crystal & space group & system & functional & harmonic mean of the directional hole effective masses [m_0] \\
\hline
C10H4Br2N4S4 & P21/c & at 4 GPa & r2SCAN+D3(BJ) & 1.037 \\